r²SCAN+U run on Ba3Al2UO8 (No. 164) finished: Al–O nearest-neighbor distance = 1.71 Å, U–O nearest-neighbor distance = 2.25 Å, Ba–O nearest-neighbor distance = 2.36 Å
r2SCAN run on Co2RuIr2 (No. 12) finished: shortest Co–Co distance = 2.53 Å, shortest Ir–Ir distance = 2.56 Å, Co–Ru nearest-neighbor distance = 2.57 Å
r2SCAN run on Ce2Rh2Ga (P-1) finished: Rh–Ga nearest-neighbor distance = 2.54 Å, Ce–Rh nearest-neighbor distance = 2.62 Å
r2SCAN run on Y3Mg3PdAu2 (No. 189) finished: Mg–Pd nearest-neighbor distance = 2.73 Å, Mg–Au nearest-neighbor distance = 2.93 Å, Y–Au nearest-neighbor distance = 3.06 Å
r2SCAN run on Mg4IrPtAl2 (P-6m2) finished: Ir–Al nearest-neighbor distance = 2.50 Å, Pt–Al nearest-neighbor distance = 2.50 Å, Mg–Ir nearest-neighbor distance = 2.84 Å, shortest Mg–Mg distance = 2.86 Å
r2SCAN run on LaMgPdSn2 (No. 119) finished: Mg–Sn nearest-neighbor distance = 2.75 Å, Pd–Sn nearest-neighbor distance = 2.75 Å, La–Sn nearest-neighbor distance = 3.46 Å
r2SCAN run on Ba3Sr2Pt2 (C2/m) finished: Sr–Pt nearest-neighbor distance = 3.04 Å, Ba–Pt nearest-neighbor distance = 3.28 Å
r2SCAN run on HfZrTiNiPd3As4 (Pm) finished: Ni–As nearest-neighbor distance = 2.39 Å, Pd–As nearest-neighbor distance = 2.47 Å, Ti–As nearest-neighbor distance = 2.53 Å, Hf–As nearest-neighbor distance = 2.71 Å, Zr–As nearest-neighbor distance = 2.74 Å
r²SCAN+rVV10 run on Tl2TiCl6 (No. 225) finished: Ti–Cl nearest-neighbor distance = 2.34 Å, Tl–Cl nearest-neighbor distance = 3.43 Å
r2SCAN run on Pd4Au3Ga2 (No. 12) finished: Pd–Ga nearest-neighbor distance = 2.53 Å, shortest Au–Au distance = 2.71 Å, Pd–Au nearest-neighbor distance = 2.71 Å
r2SCAN run on Ca2Au6Sn3 (No. 189) finished: Au–Sn nearest-neighbor distance = 2.63 Å, Ca–Au nearest-neighbor distance = 3.32 Å
r2SCAN run on HgPtTeO6 (No. 163) finished: Te–O nearest-neighbor distance = 1.95 Å, Pt–O nearest-neighbor distance = 2.01 Å, Hg–O nearest-neighbor distance = 2.37 Å
r2SCAN run on YZr5Zn6 (No. 71) finished: Zr–Zn nearest-neighbor distance = 2.86 Å, Y–Zn nearest-neighbor distance = 2.95 Å
r2SCAN run on Zr2CBi (No. 160) finished: Zr–C nearest-neighbor distance = 2.32 Å, Zr–Bi nearest-neighbor distance = 3.12 Å
r2SCAN run on Sc3GaN (Pm-3m) finished: Sc–N nearest-neighbor distance = 2.18 Å, Sc–Ga nearest-neighbor distance = 3.09 Å
r2SCAN run on V2CoNi9 (P4/mmm) finished: V–Ni nearest-neighbor distance = 2.41 Å, shortest Ni–Ni distance = 2.46 Å, Co–Ni nearest-neighbor distance = 2.49 Å
r2SCAN run on Ga3Sn5 (No. 123) finished: shortest Ga–Ga distance = 2.90 Å, Ga–Sn nearest-neighbor distance = 3.12 Å, shortest Sn–Sn distance = 3.13 Å
r2SCAN run on Cr4Mn2Ga3C3 (No. 15) finished: Cr–C nearest-neighbor distance = 1.97 Å, Mn–C nearest-neighbor distance = 2.04 Å, Mn–Ga nearest-neighbor distance = 2.62 Å
r²SCAN+rVV10 run on C14H13BrN2PdS (P-1) finished: Pd–Br nearest-neighbor distance = 2.44 Å
r²SCAN+rVV10 run on CsRb2Cd2Cl7 (No. 139) finished: Cd–Cl nearest-neighbor distance = 2.56 Å, Rb–Cl nearest-neighbor distance = 3.21 Å, Cs–Cl nearest-neighbor distance = 3.65 Å
r²SCAN+rVV10 run on C15H18N2O4 (P-1) finished: C–H nearest-neighbor distance = 1.08 Å, C–N nearest-neighbor distance = 1.30 Å, C–O nearest-neighbor distance = 1.34 Å, shortest C–C distance = 1.37 Å
r²SCAN+U+rVV10 run on CoC8O4F4·4H2O (No. 2) finished: H–O nearest-neighbor distance = 0.97 Å, C–O nearest-neighbor distance = 1.25 Å, C–F nearest-neighbor distance = 1.33 Å, shortest C–C distance = 1.38 Å, Co–O nearest-neighbor distance = 2.07 Å
r2SCAN run on Ta11O2 (No. 1) finished: Ta–O nearest-neighbor distance = 2.04 Å, shortest Ta–Ta distance = 2.69 Å
r2SCAN run on Au3Bi (P63/mmc) finished: shortest Au–Au distance = 2.86 Å, Au–Bi nearest-neighbor distance = 3.03 Å
r2SCAN run on LaPtAs (No. 194) finished: Pt–As nearest-neighbor distance = 2.53 Å, La–As nearest-neighbor distance = 3.21 Å, La–Pt nearest-neighbor distance = 3.21 Å
r²SCAN+rVV10 run on Cs2CoPt2Se4 (No. 69) finished: Co–Se nearest-neighbor distance = 2.36 Å, Pt–Se nearest-neighbor distance = 2.47 Å, Cs–Se nearest-neighbor distance = 3.62 Å
r2SCAN run on Mn5Co8Ga3 (No. 166) finished: Mn–Co nearest-neighbor distance = 2.44 Å, Co–Ga nearest-neighbor distance = 2.46 Å
r2SCAN run on La2MnFeSi4 (No. 38) finished: Fe–Si nearest-neighbor distance = 2.40 Å, shortest Si–Si distance = 2.40 Å, Mn–Si nearest-neighbor distance = 2.41 Å, La–Si nearest-neighbor distance = 3.19 Å
r²SCAN+U run on Sr2NiNbO6 (No. 87) finished: Ni–O nearest-neighbor distance = 1.91 Å, Nb–O nearest-neighbor distance = 1.97 Å, Sr–O nearest-neighbor distance = 2.64 Å
r²SCAN+rVV10 run on KAg2YCl6 (No. 146) finished: Y–Cl nearest-neighbor distance = 2.65 Å, Ag–Cl nearest-neighbor distance = 2.69 Å, K–Cl nearest-neighbor distance = 3.00 Å
r²SCAN+rVV10 run on K2TlBiI6 (No. 146) finished: Bi–I nearest-neighbor distance = 3.09 Å, Tl–I nearest-neighbor distance = 3.35 Å, K–I nearest-neighbor distance = 3.47 Å
r²SCAN+rVV10 run on Y6Bi5Te (No. 12) finished: Y–Bi nearest-neighbor distance = 3.11 Å, Y–Te nearest-neighbor distance = 3.16 Å